Calculated properties

Crystal; Symmetry; Case; Theory; Remark; Result
zinc-blende GaP; F-43m; vacancy of P, net spin 0 μB at charge +3 and 1 μB at charge +2; DFT (r2SCAN); "one charge is never the lowest (negative U); one charge would lose its carrier to a band; such barriers missed their lab check, and real ones can be far lower"; "classical capture barrier from the configuration-coordinate curves (hole capture at charge +2) 0.13 eV; Marcus capture barrier (hole capture at charge +2) 0.13 eV"
bixbyite indium(III) oxide; -; N–Ti defect pair (N_{O}–Ti_{In}), charge +3, C1 symmetry, local vibrational mode: the highest of 2 found about its light atoms, mainly a stretch of O-N; DFT (r2SCAN); -; "share of the mode's kinetic energy (on the defect's N) 0.53; share of the mode's kinetic energy (on an O 1.36 Å from the defect's N) 0.46; angle of the motion from a ⟨110⟩ direction (for the defect's N) 3 degrees"
atomic F adsorbed on Si-terminated MnP-type RhSi(011) (axes b < a < c) precovered with 10.1 F per nm²; -; slab cell with a surface area of 1.58 nm²; RPBE//rev-vdW-DF2; "the same calculation in rev-vdW-DF2 missed its lab check on clean surfaces; the surface itself rearranges; the layer has a lower arrangement that the search missed; may include a further rebuilding of the surface"; adsorption energy (negative if bound) -4.60 eV
the reaction Ru(Me-amd)2(CO)2(g) + AlH(CH3)2(g) → RuAl(s) + 3 C2H4(g) + 4 HCN(g) + 2 CO(g) + 9/2 H2(g); -; Me-amd: N,N'-dimethylacetamidinate; RPBE//rev-vdW-DF2; this method missed its lab check, putting depositions too far uphill; "electronic reaction energy 7.19 eV; reaction free energy with each gas at 1 bar (200 °C) -1.67 eV; reaction free energy with each gas at 1 bar (300 °C) -3.22 eV; reaction free energy with each gas at 1 bar (400 °C) -4.78 eV"
Ti₂N (dititanium nitride); P4₂/mnm, no. 136; vacancy-mediated Zr diffusion, on the Ti sublattice, in a pair with one Ti vacancy; RPBE on r²SCAN geometries; not checked against measurements; solute-vacancy binding energy (positive if they attract) 0.16 eV
CH₄ on fluorinated anatase TiO₂(001) (4.7 terminal F/nm²); -; adsorbed as the whole molecule, 0.78 per square nanometre; r²SCAN+rVV10; the real surface's reconstruction is left out; "deformation energy of the surface 0.00 eV; deformation energy of the adsorbate 0.00 eV; interaction energy of the deformed adsorbate and surface -0.17 eV; nonlocal dispersion term of the adsorption energy -0.10 eV; zero-point energy change on adsorption 0.02 eV; highest harmonic wavenumber of the adsorbate 3147 cm-1"
SiO₂(101) (α-cristobalite, 4.9 Cl/nm²); -; etch step (*O)3SiCl + H2O(g) → (*O)2SiCl(OH) + *OH (H2O breaking the Si-O back bond), A_cell = 1.63 nm²; transition-state theory on r²SCAN+rVV10; this method missed its lab check on barriers; "log10 of the rate of crossing the barrier in s⁻¹ (from the gas at 1 Torr, per free site, 25 °C) -15.3; log10 of the rate of crossing the barrier in s⁻¹ (from the gas at 1 Torr, per free site, 250 °C) -7.8; log10 of the rate of crossing the barrier in s⁻¹ (from the gas at 1 Torr, per free site, 600 °C) -3.7; log10 of the rate constant of crossing the barrier in s⁻¹ (from the adsorbed state, 25 °C) -10.2; log10 of the rate constant of crossing the barrier in s⁻¹ (from the adsorbed state, 250 °C) -1.1; log10 of the rate constant of crossing the barrier in s⁻¹ (from the adsorbed state, 600 °C) 3.7"
Zn_Al point defect close to the interface of amorphous Al₂O₃ on amorphous InGaZnO₄; -; layer: amorphous Al₂O₃, distance from interface 1: 5.0 Å, bonded atoms: 5 O; hybrid DFT (HSE06); "one site in one model; not converged with the cell's size; this method missed its lab check"; effective correlation energy U (charge 0) 1.22 eV
otherwise H-covered Si(110); -; band of the Si-H stretch of SiH bonded to Ge and two Si (one mode per cell) beside the reacting site before the step GeH4(g) → GeH3* + H* (at two bonded surface atoms (bare Ge and bare Ge)), 1.3 nm² cell; DFT-PBEsol; -; mean length of the stretching bonds 1.513 Å
otherwise clean Si(001)(2×1); -; reaction CH3* + H* → CH4(g) (recombinative desorption) at facing atoms of two dimer rows (Si-CH3 and Ge-H), A_cell = 2.36 nm²; r²SCAN+rVV10; "this method missed its lab check on barriers; a bare dimer is flat rather than buckled in some state; a spin crossing wasn't calculated; a structure isn't fully relaxed"; reverse barrier (from the adsorbed products) 0.98 eV
4H-silicon carbide; -; Fe-for-Si substitution (Fe_{Si}), h configuration on the Si sublattice, M(q = 0) = 4 μ_B, M(q = -1) = 5 μ_B; hybrid DFT (HSE06); "from an extrapolated curve; such barriers missed their lab check, and real ones can be far lower"; classical capture barrier from the configuration-coordinate curves (hole capture at charge -1) 0.37 eV
monoclinic zirconium dioxide; P2₁/c, no. 14; Hf–La defect pair (Hf_{Zr}–La_{Zr}), charge 0, spin 1/2, about C1 symmetry, nucleus: O with 3 Zr at 2.06 to 2.16 Å, 4.96 Å from the atom with the most spin; hybrid DFT (HSE06); a lower, rearranged state exists; "principal ¹⁷O hyperfine value (smallest in size) 0.39 MHz; principal ¹⁷O hyperfine value (middle in size) 0.50 MHz; principal ¹⁷O hyperfine value (largest in size) -6.84 MHz; core-polarization part of the isotropic ¹⁷O hyperfine coupling 1.91 MHz"
(Sr, Ti)-codoped w-GaN with Sr on 25% and Ti on 25% of cation sites; -; cell and ions relaxed to zero stress, one Ga₂₄Sr₁₂Ti₁₂N₄₈ SQS cell, single ferroelectric domain; DFT (r2SCAN); the same calculation in r2SCAN+rVV10 missed its lab check; "piezoelectric constant d33 9.1 pm/V; piezoelectric constant d31 -3.7 pm/V; piezoelectric constant d15 -4.2 pm/V; piezoelectric constant d33,f of a clamped film (along c) 5.52 pm/V"
Cu; Fm-3m; solute Au on the (111) surface, unreconstructed, with the A step (close-packed, with a square microfacet), on the vicinal (557) surface with terraces 12.4 Å wide, one Au per 7.6 Å of step; r²SCAN+rVV10 on rescaled PBEsol geometries; "this method missed its lab check; the binding is too near zero to tell its sign"; "binding energy to the step (from its best terrace site to its best step site, positive if it gathers at steps) 0.04 eV; change in the step energy per length (on moving the Au from the terrace to the step) -6 meV/Å; log10 of the ratio of its best step site's occupancy to its best terrace site's (dilute Boltzmann estimate at 25 °C) 0.7; log10 of the ratio of its best step site's occupancy to its best terrace site's (dilute Boltzmann estimate at 200 °C) 0.5; log10 of the ratio of its best step site's occupancy to its best terrace site's (dilute Boltzmann estimate at 400 °C) 0.3"
amorphous indium gallium oxide with an atomic In:Ga ratio of 3:1; -; "Ga atom (neighbours O at 1.85, 1.85 and 1.89 Å; H at 1.65 Å; nearest metal In at 3.33 Å; 1.65 Å from the defect) at an O vacancy with one H 3.7 Å away (charge -1; as H on metal; the missing O was bonded to 2 In and 1 Ga; the metals nearest to the vacant site are In at 2.0 Å, In at 2.0 Å, In at 3.4 Å, In at 3.4 Å and In at 3.5 Å)"; DFT (r2SCAN); "not checked against measurements; a learned potential made the glass; metals trap two of the electrons, and in HSE06 such forms are almost never as stable as charge +1; without the cell's charged background, about 0.2 eV higher per unit of positive charge; with the core hole its sign may differ"; "initial-state Ga 1s binding-energy shift (relative to its element's mean in the defect-free film) 0.18 eV; initial-state Ga 1s binding-energy shift (relative to the same atom without the defect) 0.12 eV"
InGaZnO4 (R3m) with B on 25% of the Zn sites (3.1×10²¹ cm⁻³); -; crystal with Ga and Zn in separate layers, periodic array of neutral dopants, at the undoped r2SCAN lattice, site symmetry m, no spin-orbit coupling; DFT (r2SCAN); "the same calculation in HSE06 missed its lab check; the host is distorted throughout the cell; another form is close in energy, and other methods may prefer it"; "computed change in the band gap (undoped host with as many electrons in jellium) -0.003 eV; rise of the absorption edge (undoped host with as many electrons in jellium) 1.999 eV; optical effective mass (undoped host with as many electrons in jellium) 0.656 m_e; unscreened plasma energy (undoped host with as many electrons in jellium) 2.54 eV"